Simulation summary

With DFT-r2SCAN, we obtain for a Zn atom (bonded to 5 O; to 4 O without the defect; 2.37 Å from the defect) at interstitial H (charge -1; as a hydroxyl; nearest metals Zn at 2.4 Å, Zn at 2.4 Å, In at 2.6 Å, Zn at 2.7 Å and Zn at 2.7 Å) in amorphous In-Ga-Zn oxide (In:Ga:Zn = 1:3:6) (remark: not checked against measurements; a learned potential made the glass; metals trap two of the electrons, and in HSE06 such forms are almost never as stable as charge +1; without the cell's charged background, about 0.2 eV higher per unit of positive charge; with the core hole its sign may differ) an initial-state chemical shift of the Zn 1s binding energy from its mean in the defect-free film of 0.00 eV and an initial-state ΔBE(Zn 1s) vs. the same atom without the defect of -0.25 eV.
With DFT-r2SCAN, we obtain for a Zn atom (bonded to 4 O; 3.48 Å from the defect) (the higher in shift of 2 such) at an O vacancy (charge 0; the missing O was bonded to 3 Ga; nearest metals Ga at 1.4 Å, Ga at 1.7 Å, Ga at 1.9 Å, Zn at 3.5 Å and Zn at 3.5 Å) in amorphous oxide with a metal composition of In:Ga:Zn = 1:3:2 (remark: not checked against measurements; a learned potential made the glass; with the core hole its sign may differ) an initial-state chemical shift of the Zn 1s binding energy from its mean in the defect-free film of -0.18 eV and an initial-state ΔBE(Zn 1s) vs. the same atom without the defect of -0.23 eV.
Calculations on a Zn atom (bonded to 4 O; 2.81 Å from the defect) at an O vacancy holding two H (charge +2; as one H on metal and a hydroxyl; the missing O was bonded to 2 Ga and 1 Zn; nearest metals Ga at 1.7 Å, Ga at 2.1 Å, Zn at 2.2 Å, Zn at 3.3 Å and Zn at 3.5 Å) in amorphous oxide of Ga and Zn in the atomic ratio 1:1 with DFT-r2SCAN (remark: not checked against measurements; a learned potential made the glass; without the cell's charged background, about 0.2 eV higher per unit of positive charge; with the core hole its sign may differ) yield an initial-state chemical shift of the Zn 1s binding energy from its mean in the defect-free film of 0.52 eV and an initial-state ΔBE(Zn 1s) vs. the same atom without the defect of -0.03 eV.
Calculations on a Zn atom (bonded to 3 O and 1 H; to 3 O without the defect; 1.69 Å from the defect) at an O vacancy holding one H (charge -1; as H on metal; the missing O was bonded to 2 Ga and 1 Zn; nearest metals Zn at 1.7 Å, Ga at 1.7 Å, Ga at 2.9 Å, Ga at 3.5 Å and In at 3.8 Å) in InGaZnO4 in a low-density amorphous state at 4.75 g/cm³ with DFT-r2SCAN (remark: not checked against measurements; a learned potential made the glass; metals trap two of the electrons, and in HSE06 such forms are almost never as stable as charge +1; without the cell's charged background, about 0.2 eV higher per unit of positive charge; with the core hole its sign may differ) yield an initial-state chemical shift of the Zn 1s binding energy from its mean in the defect-free film of 0.29 eV and an initial-state ΔBE(Zn 1s) vs. the same atom without the defect of 0.10 eV.
With DFT-r2SCAN, we obtain for a Zn atom (neighbours O at 1.89, 1.94, 1.99 and 2.02 Å; nearest metal Ga at 3.05 Å; 3.98 Å from the defect) at an O vacancy (charge +2; the missing O was bonded to 3 In and 1 Zn; nearest metals Zn at 2.1 Å, In at 2.5 Å, In at 2.8 Å, In at 2.9 Å and Zn at 3.2 Å) in amorphous oxide with a metal composition of In:Ga:Zn = 5:1:3 (remark: not checked against measurements; a learned potential made the glass; includes a lasting rearrangement of the glass; without the cell's charged background, about 0.2 eV higher per unit of positive charge; with the core hole its sign may differ) an initial-state chemical shift of the Zn 1s binding energy from its mean in the defect-free film of -0.02 eV and an initial-state ΔBE(Zn 1s) vs. the same atom without the defect of -0.32 eV.
Calculations on a Zn atom (neighbours O at 1.89, 1.94, 1.97 and 2.32 Å; nearest metal Zn at 3.21 Å; 1.89 Å from the defect) at an O vacancy (charge +2; the missing O was bonded to 1 In, 1 Ga and 2 Zn; nearest metals Zn at 1.9 Å, In at 2.4 Å, Zn at 2.8 Å, Ga at 2.8 Å and Ga at 3.6 Å) in amorphous oxide with a metal composition of In:Ga:Zn = 2:1:1 with DFT-r2SCAN (remark: not checked against measurements; a learned potential made the glass; includes a lasting rearrangement of the glass; without the cell's charged background, about 0.2 eV higher per unit of positive charge; with the core hole its sign may differ) yield an initial-state chemical shift of the Zn 1s binding energy from its mean in the defect-free film of 0.35 eV and an initial-state ΔBE(Zn 1s) vs. the same atom without the defect of 0.49 eV.
With DFT-r2SCAN, we obtain for a Zn atom (bonded to 5 O; 2.44 Å from the defect) at an O vacancy holding two H (charge +2; as one H on metal and a hydroxyl; the missing O was bonded to 2 In, 1 Ga and 1 Zn; nearest metals Zn at 1.9 Å, In at 2.2 Å, Ga at 2.4 Å, In at 2.6 Å and Zn at 3.2 Å) in amorphous In-Ga-Zn oxide (In:Ga:Zn = 2:1:2) (remark: not checked against measurements; a learned potential made the glass; without the cell's charged background, about 0.2 eV higher per unit of positive charge; with the core hole its sign may differ) an initial-state chemical shift of the Zn 1s binding energy from its mean in the defect-free film of 0.06 eV and an initial-state ΔBE(Zn 1s) vs. the same atom without the defect of 0.17 eV.
With DFT-r2SCAN, we obtain for a Zn atom (bonded to 4 O; 3.54 Å from the defect) at interstitial H (charge -1; as H on metal; nearest metals In at 1.8 Å, In at 2.0 Å, In at 2.9 Å, In at 2.9 Å and In at 3.0 Å) in amorphous In-Zn oxide (In:Zn = 1:1) (remark: not checked against measurements; a learned potential made the glass; usually not the lowest form at this charge; without the cell's charged background, about 0.2 eV higher per unit of positive charge; with the core hole its sign may differ) an initial-state chemical shift of the Zn 1s binding energy from its mean in the defect-free film of -0.12 eV and an initial-state ΔBE(Zn 1s) vs. the same atom without the defect of -0.03 eV.
With DFT-r2SCAN, we obtain for a Zn atom (bonded to 4 O; 2.53 Å from the defect) at interstitial H (charge -1; as a hydroxyl; nearest metals Zn at 2.4 Å, Zn at 2.5 Å, Zn at 2.6 Å, Zn at 2.8 Å and Ga at 2.8 Å) in amorphous oxide of Ga and Zn in the atomic ratio 2:1 (remark: not checked against measurements; a learned potential made the glass; metals trap two of the electrons, and in HSE06 such forms are almost never as stable as charge +1; includes a lasting rearrangement of the glass; without the cell's charged background, about 0.2 eV higher per unit of positive charge; with the core hole its sign may differ) an initial-state chemical shift of the Zn 1s binding energy from its mean in the defect-free film of 0.21 eV and an initial-state ΔBE(Zn 1s) vs. the same atom without the defect of 0.64 eV.
With DFT-r2SCAN, we obtain for a Zn atom (neighbours O at 1.88, 1.88 and 1.94 Å; nearest metal Zn at 2.78 Å; 2.52 Å from the defect) at an O vacancy (charge +2; the missing O was bonded to 4 Zn; nearest metals Zn at 2.1 Å, Zn at 2.5 Å, Zn at 2.6 Å, Zn at 2.7 Å and Zn at 3.7 Å) in amorphous oxide of In and Zn in the atomic ratio 1:5 (remark: not checked against measurements; a learned potential made the glass; includes a lasting rearrangement of the glass; without the cell's charged background, about 0.2 eV higher per unit of positive charge; with the core hole its sign may differ) an initial-state chemical shift of the Zn 1s binding energy from its mean in the defect-free film of 0.96 eV and an initial-state ΔBE(Zn 1s) vs. the same atom without the defect of 0.89 eV.
With DFT-r2SCAN, we obtain for a Zn atom (neighbours O at 1.89, 1.99 and 2.11 Å; H at 1.66 Å; nearest metal Ga at 2.74 Å; 1.66 Å from the defect) at interstitial H (charge -1; as H on metal; nearest metals Zn at 1.7 Å, In at 2.1 Å, Ga at 2.2 Å, In at 3.2 Å and In at 3.7 Å) in amorphous oxide with a metal composition of In:Ga:Zn = 4:1:1 (remark: not checked against measurements; a learned potential made the glass; usually not the lowest form at this charge; includes a lasting rearrangement of the glass; without the cell's charged background, about 0.2 eV higher per unit of positive charge; with the core hole its sign may differ) an initial-state chemical shift of the Zn 1s binding energy from its mean in the defect-free film of 0.63 eV and an initial-state ΔBE(Zn 1s) vs. the same atom without the defect of 0.74 eV.
With DFT-r2SCAN, we obtain for a Zn atom (bonded to 4 O; 3.89 Å from the defect) at an O vacancy holding two H (charge 0; as two H on metals; the missing O was bonded to 3 In; nearest metals In at 1.9 Å, In at 2.2 Å, In at 2.3 Å, Zn at 2.9 Å and Zn at 3.2 Å) in amorphous oxide with a metal composition of In:Ga:Zn = 4:2:3 (remark: not checked against measurements; a learned potential made the glass; with the core hole its sign may differ) an initial-state chemical shift of the Zn 1s binding energy from its mean in the defect-free film of -0.35 eV and an initial-state ΔBE(Zn 1s) vs. the same atom without the defect of -0.05 eV.
With DFT-r2SCAN, we obtain for a Zn atom (bonded to 4 O; 3.90 Å from the defect) at interstitial H (charge +1; as a hydroxyl; nearest metals Zn at 2.3 Å, In at 2.7 Å, Zn at 2.7 Å, Zn at 2.8 Å and In at 2.8 Å) in amorphous oxide of In and Zn in the atomic ratio 1:3 (remark: not checked against measurements; a learned potential made the glass; without the cell's charged background, about 0.2 eV higher per unit of positive charge; with the core hole its sign may differ) an initial-state chemical shift of the Zn 1s binding energy from its mean in the defect-free film of 0.08 eV and an initial-state ΔBE(Zn 1s) vs. the same atom without the defect of -0.08 eV.
With DFT-r2SCAN, we obtain for a Zn atom (bonded to 4 O; 2.47 Å from the defect) at an O vacancy holding two H (charge +2; as one H on metal and a hydroxyl; the missing O was bonded to 1 In and 3 Zn; nearest metals Zn at 2.0 Å, Zn at 2.0 Å, In at 2.1 Å, Zn at 2.4 Å and Zn at 3.6 Å) in amorphous oxide with a metal composition of In:Ga:Zn = 1:1:2 (remark: not checked against measurements; a learned potential made the glass; without the cell's charged background, about 0.2 eV higher per unit of positive charge; with the core hole its sign may differ) an initial-state chemical shift of the Zn 1s binding energy from its mean in the defect-free film of 0.45 eV and an initial-state ΔBE(Zn 1s) vs. the same atom without the defect of 0.21 eV.
With DFT-r2SCAN, we obtain for a Zn atom (bonded to 4 O; 2.51 Å from the defect) at interstitial H (charge +1; as a hydroxyl; nearest metals Zn at 2.5 Å, In at 2.6 Å, Ga at 2.7 Å, In at 2.8 Å and Zn at 2.9 Å) in amorphous In-Ga-Zn oxide (In:Ga:Zn = 1:1:4) (remark: not checked against measurements; a learned potential made the glass; without the cell's charged background, about 0.2 eV higher per unit of positive charge; with the core hole its sign may differ) an initial-state chemical shift of the Zn 1s binding energy from its mean in the defect-free film of 0.01 eV and an initial-state ΔBE(Zn 1s) vs. the same atom without the defect of -0.16 eV.
Calculations on a Zn atom (bonded to 4 O; 3.62 Å from the defect) at an O vacancy (charge 0; the missing O was bonded to 2 In, 1 Ga and 1 Zn; nearest metals Ga at 1.6 Å, In at 1.8 Å, Zn at 2.3 Å, In at 2.7 Å and In at 3.5 Å) in amorphous In-Ga-Zn oxide (In:Ga:Zn = 5:1:6) with DFT-r2SCAN (remark: not checked against measurements; a learned potential made the glass; with the core hole its sign may differ) yield an initial-state chemical shift of the Zn 1s binding energy from its mean in the defect-free film of 0.16 eV and an initial-state ΔBE(Zn 1s) vs. the same atom without the defect of -0.11 eV.